According to LAK, an O vacancy in a stack of monoclinic HfO2(010) between TiN(001) electrodes with 3.7 more O per nm² (2.0 Å from the electrode's outer plane at interface 1, at a site bonded to 2 Hf + 1 Ti, 9.4×10¹³ per cm²) (remark: one site in one model; only metastable here; includes a wider rearrangement of the stack; only its sign was checked against measurements) has a ΔΦ_B,n (> 0 when the effective work function increases) of -0.34 eV.